Simulation summary

Formula  Space group  System  Functional  Density of states within about 0.4 eV of the Fermi energy [states/eV per atom]
Ag12InSn3  P4/mmm  neutral Sn interstitial, 32-atom cell  DFT (PBEsol)  0.312